Computed values

We ran r2SCAN+rVV10 on Ba2IrNiSi2 in P-4m2, #115 and found that its exfoliation energy is 41.9 meV Å⁻², its exfoliation energy E_exf is 110 meV per atom, its Fermi-level DOS of the isolated layer is 0.64 per eV per atom, its work function W of the 2D sheet is 2.80 eV and its net magnetic moment of the monolayer is 0.59 μB per formula unit. We ran r2SCAN+rVV10 on a (001) slab of H8N4TeZn in P2_1, #4 (top layer H, then H (out of HTe), NH (out of N2H3), N, a half layer of H, NH2 (out of N2H3), H, Te (out of HTe) and Zn) and found that its filled surface-state position with respect to the VB maximum is 0.18 eV, its lowest empty surface level below the bottom of the conduction band is 0.20 eV and its azimuthally averaged tensile surface stress is 0.2 N/m. When a substitutional Al impurity at the Zn site (AlZn) in Cu2SSe3SnZn in P1, #1 (in the growth environment that most promotes this defect) is calculated with r2SCAN with HSE06 band edges, the formation energy (EF = Eg/2) is 0.51 eV. When a substitutional Co impurity at the Cu site (CoCu) in Cu2GaInSe2Te2 in C2, #5 (Wyckoff 2b, (x, y, z) = (0, 0.27, 0.5)) is calculated with r2SCAN+rVV10 with HSE06 band edges (remark: further charges may be stable), the PL FWHM (300 K, electron capture, initial charge +1) is 0.20 eV.